aqueous Si–N bond cleavage by F⁻ at a Si(OH)-NH corner site of the Si4(NH)6 cage model of silicon nitride (other corners H-terminated), 3 further explicit waters, etchant at 1 mol/L, associative path by r²SCAN-D4/SMD//B3LYP-D4 (remark: this method missed its lab check) -> ΔG_IM relative to the sum of the isolated reactants (adduct intermediate, T = 25 °C) 26.2 kJ/mol, Gibbs energy change from the separated reactants to transition state 2 (Si–N bond scission accompanied by 2 hydrogen transfers) at 25 °C 36.8 kJ/mol
aqueous Ga(OH)2(H2O)-NHGa(OH)2(H2O) + NH3 reaction (Ga–N cleavage, GaN cluster model), 3 further explicit waters, etchant at 1 mol/L, a path on which the metal first binds the new group by PBE0-D3(BJ)/SMD//B3LYP-D4 (remark: this method missed its lab check; includes the metal's uptake of water; the metal may hold too few waters; forms with a further bridge, which can be much lower, were left out) -> G_rel of the intermediate after coordination of a new non-water ligand to the metal and before bond cleavage (25 °C, reference: separated reactants) -19.1 kJ/mol
aqueous oxidation of the Si-Si bond of SiH2(NH2)-SiH3 (a cluster model of silicon-rich nitride) by peracetic acid, 3 further explicit waters, etchant at 1 mol/L, multistep oxidation by PBE0-D3(BJ)/SMD//B3LYP-D4 (remark: this method missed its lab check) -> ΔG_IM relative to the sum of the isolated reactants (adduct intermediate, T = 25 °C) -15.4 kJ/mol, ΔG_TS2 relative to the separated reactants, 2 Si-O bond formations with Si-Si and O-O scission, 25 °C 14.3 kJ/mol, Gibbs free energy of the product complex relative to the separated reactants at 25 °C -528.6 kJ/mol
aqueous cleavage of the Si-O bond of Si-OH at a corner of the cube Si8O12, whose other corners bear H (a cluster model of SiO2) by water (helped by H3PO4), 3 further explicit waters, etchant at 1 mol/L, associative path by ωB97M-V/C-PCM//B3LYP-D4 (remark: this method missed its lab check; a structure keeps a stray imaginary mode) -> ΔG_IM relative to the sum of the isolated reactants (adduct intermediate, T = 25 °C) 61.1 kJ/mol
cleavage of the Si–O bond in Si(CH3)(OH)2-OSiH3, a molecular model of low-k organosilicate glass, by aqueous H3PO4, 6 further explicit waters, etchant at 1 mol/L, associative path by ωB97M-V/C-PCM//B3LYP-D4 (remark: this method missed its lab check; a structure keeps a stray imaginary mode) -> ΔG_IM relative to the sum of the isolated reactants (adduct intermediate, T = 25 °C) 70.4 kJ/mol
the aqueous cleavage of the Ge-O bond of Ge(SiH3)3-OH (a cluster model of SiGe) by acid hydrolysis with H3O⁺, 3 further explicit waters, etchant at 1 mol/L, associative path by ωB97M-V/C-PCM//B3LYP-D4 (remark: this method missed its lab check; a structure keeps a stray imaginary mode) -> ΔG_IM relative to the sum of the isolated reactants (adduct intermediate, T = 25 °C) 15.0 kJ/mol